Computed values

## NbIrGe (Pnma, #62), (010) facet, 7.8-Å-thick slab
GGA-PBE results
mean density of states in a window of roughly ±0.2 eV centred on EF: 0.837 states/eV per atom